Calculated properties

Compound; System; Theory; Remark; Core-level Hf 4f7/2 binding energy (from the vacuum level of the adsorbate-free surface, calibrated to one measured line) [eV]
hydroxylated monoclinic HfO2(-111), with 2.3 terminal OH and 2.3 bridging OH per nm²; "surface Hf atom (bonded to 6 O, and to F of the adsorbate; 1.6 Å below the adsorbate-free surface's top heavy atom; one of 2 alike) beside intact adsorbed MoF6, coverage 0.76 per nm²"; r2SCAN ΔSCF on r2SCAN+rVV10 geometries; "its lab check passed, but had no case like this; partly dissociated, with a bond stretched by over 18%; its calibration, in a metal, may not carry over; less sure for a transition metal in a compound"; 21.60